Simulation summary

Sr2MgSb2 in No. 36, uniaxial [001] strain of -1.6%; HSE (remark: without LO-TO splitting); ω_max(Γ) 252 1/cm
V2ZnN in No. 194; r²SCAN; electronic DOS in a window of about ±0.2 eV centered on the Fermi energy 0.658 states/eV per atom